Simulation summary

Pd2SbTe3 (P-3), neutral Pd-on-Sb antisite, 36-atom cell, from the pure elements; MS-B86bl (remark: doubtful: it includes the strain energy of another functional's geometry); defect formation energy: 0.60 eV
Ca2Fe2Ge2N (C2/m); SevenNet-l3i5 (machine-learned potential); lowest q = 0 optical phonon frequency ν_opt (minus sign if imaginary): 91.69 cm-1
TiRuO3 (P2_1/m); DFT-r2SCAN; unit-cell edge length a: 5.471 Å; lattice parameter b: 3.133 Å; unit-cell parameter c: 7.065 Å
L12 Ni3Fe (Pm-3m), Al substituting for Ni, 1 in 24; BEEF-vdW; density of electronic states g(E) within roughly 0.4 eV on either side of the Fermi level: 0.920 states/eV per atom; spin polarization near the Fermi level: -64.22 %; max. atomic spin moment ms: 2.896 μ_B